Relaxed structures from a DFT study of these cases:
- bis(ethylcyclopentadienyl)ruthenium adsorbed on a full inhibitor layer of butanethiol (bound by BuSH + OH* → C4H9S* + H2O; 4.1 per nm²) on amorphous MoO3 with 4.1 OH per nm² (a model of molybdenum's native oxide)
- the reaction Ru(EtCp)2 → C14H17Ru* + H* (by C-H scission; Ru(EtCp)2 = bis(ethylcyclopentadienyl)ruthenium) at a full inhibitor layer of butanethiol (bound by BuSH + OH* → C4H9S* + H2O; 4.1 per nm²) on amorphous MoO3 with 4.1 OH per nm² (a model of molybdenum's native oxide)
- bis(ethylcyclopentadienyl)ruthenium adsorbed on a full inhibitor layer of butanethiol (bound by BuSH + OH* → C4H9S* + H2O; 4.1 per nm²), less one molecule per cell, on amorphous MoO3 with 4.1 OH per nm² (a model of molybdenum's native oxide)
- the reaction O-H* + Ru(EtCp)2 → O-Ru(EtCp)* + EtCpH (Ru(EtCp)2 = bis(ethylcyclopentadienyl)ruthenium) at a full inhibitor layer of butanethiol (bound by BuSH + OH* → C4H9S* + H2O; 4.1 per nm²), less one molecule per cell, on amorphous MoO3 with 4.1 OH per nm² (a model of molybdenum's native oxide)
- the reaction Ru(EtCp)2 → C14H17Ru* + H* (by C-H scission, and then H2O leaves to the gas; Ru(EtCp)2 = bis(ethylcyclopentadienyl)ruthenium) at a full inhibitor layer of butanethiol (bound by BuSH + OH* → C4H9S* + H2O; 4.1 per nm²), less one molecule per cell, on amorphous MoO3 with 4.1 OH per nm² (a model of molybdenum's native oxide)

They can include metastable forms and reference structures, such as a clean host or a free molecule. Learned potentials proposed many of the starting structures, and made any amorphous part.

A slab (C34H64Mo24O70RuS5), relaxed in r2SCAN+rVV10 with the first 43 atoms held:
198
Lattice="13 0 0 -6.5 11.2583 0 0 0 32.5" pbc="T T F"
O -2.151 4.494 6
O -0.95 9.185 7.229
O 8.567 1.091 7.396
Mo -2.117 4.834 7.626
O -1.539 6.527 7.747
O 6.435 5.624 7.984
O 9.152 5.327 8.115
O -0.499 4.087 8.322
O 10.257 3.019 8.43
O 5.813 8.746 8.506
O 2.169 2.164 8.592
O 3.189 4.625 8.637
Mo -1.074 8.255 8.609
O 0.763 7.199 8.722
Mo 8.963 1.84 8.828
O 2.924 8.847 8.979
O 7.749 3.328 9.081
Mo 7.602 5.463 9.164
O -2.623 8.65 9.317
O 4.824 2.537 9.488
Mo 2.947 3.269 9.6
O 0.022 9.267 9.84
O 9.829 0.616 9.915
O -0.38 1.605 9.937
O 7.693 7.056 9.885
Mo 1.635 8.255 9.87
Mo -0.291 3.282 9.985
O -5.095 9.765 10.029
O 7.378 1.193 10.089
Mo 6.277 8.704 10.109
O -2.503 11.09 10.23
Mo 6.331 2.698 10.397
O 1.331 3.843 10.587
O 6.424 4.612 10.554
O -1.199 6.78 10.633
O 5.244 7.024 10.683
O 5.21 9.742 10.908
Mo -3.538 9.984 10.949
O 9.081 5.018 10.977
O -1.529 3.874 11.064
O 2.178 7.141 11.236
O 3.85 4.557 11.278
O 2.118 9.838 11.312
O 2.982 2.056 11.451
Mo 9.006 0.252 11.624
O 9.093 2.449 11.687
Mo 4.889 5.768 11.908
O -2.595 8.697 12.05
O 5.989 2.437 12.055
Mo -1.494 7.254 12.241
Mo 9.669 4.039 12.276
O -4.128 10.889 12.339
O 7.63 8.284 12.411
O 10.317 0.196 12.657
O 0.137 7.715 12.806
O 7.554 0.529 12.909
O 0.764 1.918 13.038
O -2.216 5.844 12.998
Mo 2.7 1.676 13.123
O 6.094 5.147 13.076
O 3.877 6.641 13.12
Mo 1.921 6.926 13.233
O 4.517 0.84 13.456
O 11.083 3.154 13.535
O 8.561 4.353 13.578
O 1.38 5.391 13.68
Mo 6.21 1.201 13.938
O 3.169 3.091 13.897
Mo 7.428 8.417 14.119
Mo -0.607 2.186 14.242
O 5.961 9.376 14.396
O 6.531 2.816 14.61
O 2.047 7.899 14.613
O 7.235 6.771 14.757
O -1.576 8.414 14.838
O 2.221 0.6 14.9
O 11.809 0.627 14.877
Mo 6.841 4.817 14.902
O -4.164 8.982 15.177
O 6.256 0.189 15.349
O 0.043 3.017 15.547
O 3.095 10.443 15.488
H 3.122 5.591 15.724
Mo 4.714 10.235 15.84
O 5.494 4.948 15.879
H -1.431 10.99 15.926
H 2.179 3.287 16.203
O 8.152 4.699 16.19
H 7.76 2.092 16.275
S 4.645 7.939 16.266
Mo -2.466 8.315 16.285
H 1.538 5.638 16.475
O -3.014 6.63 16.461
O -2.242 10.63 16.513
Mo -4.525 11.064 16.487
C 2.583 5.364 16.647
O 6.787 10.639 16.579
H 3.761 3.581 16.919
C 2.712 3.882 16.938
H 2.398 8.096 17.038
C 8.158 1.924 17.271
H 5.404 2.058 17.319
S 9.876 2.553 17.275
H 8.251 0.843 17.407
Mo 9.627 4.888 17.38
H -1.938 10.791 17.423
H 7.741 7.175 17.525
C 3.312 7.673 17.464
S -1.037 4.978 17.617
O 2.212 0.994 17.667
O -1.217 8.409 17.72
C 3.164 6.197 17.777
H 6.656 8.528 17.789
H 2.317 3.629 17.923
H 0.154 2.956 18.012
S 4.227 10.903 17.998
H 7.169 3.622 18.126
H 4.137 5.787 18.058
S -4.054 9.18 18.121
C 7.533 8.019 18.184
C 5.83 1.992 18.327
C 7.25 2.549 18.316
H 3.584 8.262 18.349
H 0.581 10.329 18.252
H 5.841 0.928 18.605
C -0.427 3.611 18.668
H 2.524 6.12 18.667
H -0.3 0.699 18.789
H 1.916 9.384 18.84
O 9.012 5.185 18.922
H 4.917 3.824 19.005
H 6.353 5.749 18.966
C -1.009 8.259 19.031
H 6.32 10.21 18.963
H -1.278 3.048 19.052
C 5.66 11.064 19.107
C 1.012 9.905 19.166
H 3.938 2.404 19.333
H 7.697 2.454 19.31
C 4.962 2.774 19.302
H 1.199 4.805 19.406
H 5.245 7.024 19.445
C 7.316 7.556 19.614
H 8.663 0.397 19.714
C 6.189 6.537 19.708
H -2.518 6.731 19.682
C 0.063 8.911 19.739
C 0.433 4.136 19.806
H 3.226 0.42 19.877
H 1.614 2.342 19.857
C -1.68 7.363 19.925
H 8.237 7.13 20.015
C 1.4 11.005 20.143
H 7.064 8.414 20.242
H 5.379 2.739 20.313
H 7.034 0.348 20.413
H -0.178 4.741 20.483
H 3.714 9.617 20.495
C 1.107 3.001 20.571
C 5.203 11.168 20.555
H 11.005 0.748 20.665
C -3.035 11.147 20.786
Ru -1.769 9.335 20.901
H -4.691 9.659 20.926
C 0.124 8.303 21.033
H 5.292 9.069 21.007
H 12.589 0.165 21.15
H 0.342 2.39 21.063
H 2.888 4.101 21.115
C 6.093 5.928 21.099
C -0.945 7.36 21.146
C 4.579 9.893 21.107
H 1.804 10.582 21.063
H 5.247 5.243 21.177
H 7.003 5.371 21.335
C -3.794 10.078 21.345
H 5.311 0.908 21.524
C 2.108 3.508 21.601
C 4.569 0.138 21.655
H 0.859 8.516 21.795
H 5.966 6.703 21.861
H -1.157 6.74 22.004
H 2.595 2.684 22.127
H 1.621 4.146 22.343
C -3.159 9.665 22.548
C 4.164 10.035 22.564
H 3.455 10.857 22.693
C -1.997 10.478 22.752
H 3.692 9.124 22.937
H 0.806 10.545 22.999
H -3.49 8.871 23.203
H 5.029 10.246 23.197
H 6.685 0.853 23.509
C 0.253 11.057 23.786
C -1.125 10.439 23.968
H -1.029 9.4 24.299
H 0.831 10.994 24.709
H -1.651 10.964 24.776

A slab (C34H62Mo24O69RuS5), relaxed in r2SCAN+rVV10 with the first 43 atoms held:
195
Lattice="13 0 0 -6.5 11.2583 0 0 0 32.5" pbc="T T F"
O -2.151 4.494 6
O -0.95 9.185 7.229
O 8.567 1.091 7.396
Mo -2.117 4.834 7.626
O -1.539 6.527 7.747
O 6.435 5.624 7.984
O 9.152 5.327 8.115
O -0.499 4.087 8.322
O 10.257 3.019 8.43
O 5.813 8.746 8.506
O 2.169 2.164 8.592
O 3.189 4.625 8.637
Mo -1.074 8.255 8.609
O 0.763 7.199 8.722
Mo 8.963 1.84 8.828
O 2.924 8.847 8.979
O 7.749 3.328 9.081
Mo 7.602 5.463 9.164
O -2.623 8.65 9.317
O 4.824 2.537 9.488
Mo 2.947 3.269 9.6
O 0.022 9.267 9.84
O 9.829 0.616 9.915
O -0.38 1.605 9.937
O 7.693 7.056 9.885
Mo 1.635 8.255 9.87
Mo -0.291 3.282 9.985
O -5.095 9.765 10.029
O 7.378 1.193 10.089
Mo 6.277 8.704 10.109
O -2.503 11.09 10.23
Mo 6.331 2.698 10.397
O 1.331 3.843 10.587
O 6.424 4.612 10.554
O -1.199 6.78 10.633
O 5.244 7.024 10.683
O 5.21 9.742 10.908
Mo -3.538 9.984 10.949
O 9.081 5.018 10.977
O -1.529 3.874 11.064
O 2.178 7.141 11.236
O 3.85 4.557 11.278
O 2.118 9.838 11.312
O 3.007 2.061 11.442
Mo 8.981 0.256 11.631
O 9.083 2.456 11.685
Mo 4.898 5.763 11.905
O 5.974 2.453 12.05
O -2.613 8.69 12.077
Mo -1.502 7.253 12.235
Mo 9.674 4.034 12.271
O -4.131 10.893 12.323
O 7.592 8.327 12.44
O 10.29 0.214 12.672
O 7.525 0.532 12.887
O 0.106 7.72 12.858
O 0.745 1.92 12.955
O -2.216 5.853 13.013
Mo 2.716 1.678 13.111
O 6.113 5.169 13.087
O 3.884 6.646 13.109
Mo 1.933 6.962 13.236
O 4.479 0.867 13.549
O 11.09 3.14 13.522
O 8.578 4.364 13.582
O 1.396 5.439 13.723
O 3.087 3.11 13.907
Mo 6.217 1.198 13.998
Mo -0.578 2.177 14.196
Mo 7.442 8.449 14.151
O 6.009 9.417 14.507
O 6.547 2.846 14.631
O 2.088 7.964 14.592
O 2.037 0.546 14.768
O 7.291 6.798 14.775
O 11.836 0.634 14.909
Mo 6.87 4.823 14.908
O -1.535 8.797 15.069
O -4.171 9.093 15.246
O 6.38 0.235 15.37
O 0.116 3.041 15.456
O 3.107 10.515 15.58
H 3.144 5.582 15.747
O 5.526 5.004 15.883
Mo 4.722 10.316 15.939
O 8.174 4.722 16.188
H 7.74 2.122 16.318
H 2.24 3.26 16.263
S 4.659 8.008 16.331
Mo -4.534 10.934 16.321
O -2.945 6.611 16.351
H 1.577 5.602 16.531
Mo -2.354 8.3 16.462
C 2.631 5.348 16.682
O -6.215 10.811 16.77
H 3.845 3.579 16.913
C 2.794 3.866 16.974
H 2.395 8.078 17.074
C 8.163 1.964 17.306
S 9.884 2.575 17.257
Mo 9.706 4.91 17.339
O 2.79 0.702 17.389
H 5.421 2.085 17.405
H 8.25 0.884 17.451
H 7.887 7.114 17.519
C 3.318 7.679 17.506
S -0.961 4.964 17.554
H 6.779 8.459 17.725
C 3.217 6.193 17.801
H 0.27 2.965 17.909
O -1.14 8.443 17.879
H 2.447 3.613 17.978
H 4.208 5.806 18.054
S -3.964 9.18 18.123
S 4.209 10.915 18.111
H 7.194 3.672 18.163
C 7.653 7.969 18.15
C 5.871 2.021 18.401
C 7.281 2.601 18.364
H 3.556 8.262 18.403
H 0.56 10.403 18.409
H 5.893 0.955 18.65
C -0.347 3.575 18.574
H 2.604 6.089 18.707
H -1.199 2.976 18.897
O 9.129 5.239 18.889
H 1.951 9.494 18.92
H -0.303 0.604 18.994
H 6.466 5.71 18.958
H 6.275 10.105 19.031
H 4.908 3.821 19.115
C -0.899 8.264 19.182
C 5.634 10.96 19.241
C 1.047 9.982 19.293
H 7.751 2.519 19.35
C 5.007 2.772 19.403
H 1.229 4.757 19.439
H 5.342 6.984 19.396
H 4.002 2.355 19.464
C 7.404 7.54 19.585
C 6.287 6.511 19.681
H 8.668 0.497 19.815
H 1.676 2.286 19.778
C 0.457 4.056 19.769
H -2.334 6.653 19.808
H 3.272 0.276 19.92
C 0.155 8.946 19.883
H 8.322 7.138 20.02
C -1.525 7.32 20.062
H 7.123 8.412 20.182
C 1.439 11.083 20.267
H 5.454 2.751 20.402
C 1.114 2.889 20.501
H -0.192 4.614 20.452
H 3.638 9.463 20.541
H 7.067 0.406 20.563
C 5.175 10.962 20.693
H 10.992 0.542 20.869
H 0.337 2.233 20.91
H 5.215 8.828 20.942
C -3.011 11.05 20.861
Ru -1.697 9.285 21.03
H -4.622 9.509 21.02
C 6.178 5.929 21.083
C 4.53 9.657 21.144
H 2.839 3.982 21.215
H 5.329 5.25 21.168
C 0.242 8.332 21.171
H 1.884 10.67 21.172
H 7.084 5.372 21.335
C -0.784 7.34 21.279
H 6.066 11.155 21.305
C -3.745 9.969 21.437
H 5.291 0.883 21.59
C 2.043 3.348 21.616
C 4.571 0.096 21.736
H 6.052 6.719 21.83
H 0.967 8.571 21.936
H 2.514 2.501 22.12
H -0.964 6.705 22.133
H 1.5 3.931 22.365
C 4.167 9.668 22.622
C -3.111 9.605 22.658
H 3.69 8.733 22.923
C -1.978 10.46 22.855
H 3.481 10.486 22.855
H 0.817 10.606 23.116
H 5.057 9.802 23.242
H -3.425 8.819 23.328
H 6.655 0.91 23.585
C 0.248 11.124 23.887
C -1.116 10.476 24.078
H -0.997 9.449 24.437
H 0.822 11.098 24.814
H -1.661 11.009 24.867

A slab (C34H64Mo24O70RuS5), relaxed in r2SCAN+rVV10 with the first 43 atoms held:
198
Lattice="13 0 0 -6.5 11.2583 0 0 0 32.5" pbc="T T F"
O -2.151 4.494 6
O -0.95 9.185 7.229
O 8.567 1.091 7.396
Mo -2.117 4.834 7.626
O -1.539 6.527 7.747
O 6.435 5.624 7.984
O 9.152 5.327 8.115
O -0.499 4.087 8.322
O 10.257 3.019 8.43
O 5.813 8.746 8.506
O 2.169 2.164 8.592
O 3.189 4.625 8.637
Mo -1.074 8.255 8.609
O 0.763 7.199 8.722
Mo 8.963 1.84 8.828
O 2.924 8.847 8.979
O 7.749 3.328 9.081
Mo 7.602 5.463 9.164
O -2.623 8.65 9.317
O 4.824 2.537 9.488
Mo 2.947 3.269 9.6
O 0.022 9.267 9.84
O 9.829 0.616 9.915
O -0.38 1.605 9.937
O 7.693 7.056 9.885
Mo 1.635 8.255 9.87
Mo -0.291 3.282 9.985
O -5.095 9.765 10.029
O 7.378 1.193 10.089
Mo 6.277 8.704 10.109
O -2.503 11.09 10.23
Mo 6.331 2.698 10.397
O 1.331 3.843 10.587
O 6.424 4.612 10.554
O -1.199 6.78 10.633
O 5.244 7.024 10.683
O 5.21 9.742 10.908
Mo -3.538 9.984 10.949
O 9.081 5.018 10.977
O -1.529 3.874 11.064
O 2.178 7.141 11.236
O 3.85 4.557 11.278
O 2.118 9.838 11.312
Mo 9.034 0.252 11.645
O 3.002 2.057 11.593
O 9.062 2.463 11.734
Mo 4.865 5.795 11.909
O -2.711 8.571 11.994
O 6.011 2.396 12.109
Mo 9.66 4.069 12.3
Mo -1.501 7.206 12.251
O 7.054 8.358 12.406
O -4.082 10.883 12.353
O 10.359 0.201 12.666
O 0.144 7.784 12.671
O -2.088 5.676 12.919
O 7.64 0.541 12.977
O 0.729 1.918 13.149
O 6.095 5.15 13.053
O 3.89 6.707 13.12
Mo 1.973 7.236 13.218
Mo 2.646 1.698 13.279
O 11.027 3.032 13.567
O 8.589 4.486 13.609
O 4.612 0.903 13.673
Mo 6.27 1.441 13.789
O 3.099 3.141 14.005
Mo 6.846 8.586 14.108
O 1.462 5.953 14.195
O 2.156 8.628 14.16
O 5.315 9.509 14.189
Mo -0.628 2.222 14.369
O -1.705 7.8 14.436
O -4.291 9.017 14.375
O 6.701 2.967 14.653
O 6.694 6.977 14.791
Mo 6.728 4.912 14.91
O 2.336 0.661 15.002
O 11.89 0.674 15.166
O 6.636 0.176 15.448
Mo -2.851 8.624 15.408
O -0.018 3.248 15.549
H 0.997 10.957 15.483
O 2.739 10.723 15.66
H -0.628 10.863 15.728
O 5.334 4.852 15.809
Mo 4.387 10.343 15.85
O -2.073 10.075 15.974
O 8.052 5.216 16.217
H 1.613 7.745 16.392
S 3.972 8.108 16.38
S 6.826 9.656 16.614
O -3.381 7.447 16.651
Mo 2.883 0.785 16.785
O 4.38 1.589 16.802
H 3.482 5.58 16.874
H 1.839 5.08 17.118
S 9.978 3.214 17.19
C 2.337 7.97 17.181
H 6.567 7.36 17.272
Mo 9.517 5.52 17.351
S -1.145 5.803 17.384
H 8.297 1.567 17.546
O 1.795 1.871 17.504
H 7.582 3.174 17.499
C 2.713 5.482 17.642
H 2.089 8.933 17.631
C 6.841 8.266 17.815
C 8.408 2.59 17.911
S 10.677 0.02 17.974
H -0.422 1.424 18.001
H -0.388 9.85 17.993
O -3.609 10.593 18.035
H 7.882 8.176 18.124
C 2.4 6.858 18.221
H 3.458 3.542 18.262
H 5.764 0.26 18.381
C 12.196 0.682 18.705
C 3.215 4.51 18.7
H 0.486 4.715 18.694
H 1.437 6.849 18.747
H 4.907 8.579 18.719
H -1.078 3.914 18.846
C -0.538 10.543 18.833
H 6.456 11.161 18.787
C -0.579 4.885 18.859
O 8.952 5.605 18.924
H 3.154 7.118 18.971
C 5.946 8.426 19.031
H 1.569 10.977 19.091
H 4.116 4.901 19.182
C -3.107 10.097 19.18
H 5.712 6.318 19.339
C 8.432 2.659 19.437
H 2.477 4.345 19.491
H 6.66 3.854 19.561
H 6.219 9.313 19.607
C -1.73 10.077 19.605
C 0.733 10.586 19.671
H 8.83 1.723 19.839
H 6.376 2.14 19.817
H 9.119 3.448 19.756
H 11.117 2.091 19.91
C 6.04 7.188 19.919
C 7.069 2.957 20.042
H 1.015 9.588 20.016
C 11.864 1.305 20.053
H -0.356 6.622 20.109
H -4.962 9.248 20.107
H 1.872 2.075 20.202
C -0.83 5.635 20.158
H 7.088 6.997 20.172
C -3.898 9.396 20.153
H -1.902 5.82 20.277
H -0.23 1.804 20.413
H 4.466 2.571 20.552
H 0.599 11.22 20.552
H 4.017 11.02 20.716
C -1.7 9.359 20.845
H 4.163 7.516 20.965
C 11.37 0.326 21.11
C 2.455 1.759 21.055
Ru -2.989 11.108 21.1
C 3.847 2.009 21.232
H 0.762 4.648 21.233
C 5.214 7.318 21.191
C -3.02 8.935 21.178
H 5.652 10.844 21.317
H -0.812 3.907 21.441
C -0.302 4.874 21.371
H -0.812 9.157 21.426
C 7.169 3.183 21.544
H 7.879 3.987 21.758
H 5.259 6.407 21.79
H 5.577 8.144 21.808
H 6.209 3.461 21.981
H -3.307 8.358 22.045
H 7.524 2.284 22.055
C 2.006 0.992 22.174
H 10.169 1.76 22.199
H 1.001 0.632 22.342
C 10.965 1.037 22.395
C 4.255 1.398 22.459
H 0.027 6.611 22.626
C -0.502 5.655 22.662
H 11.805 1.587 22.826
H -1.561 5.87 22.826
H 5.252 1.417 22.871
H 10.602 0.335 23.147
C 3.116 0.765 23.052
H -0.133 5.101 23.527
H -1.957 9.801 23.952
C 3.06 0.06 24.37
H -4.297 10.638 24.364
C -2.172 10.549 24.718
H -1.309 11.214 24.783
H 2.857 0.798 25.156
H -2.273 10.045 25.681
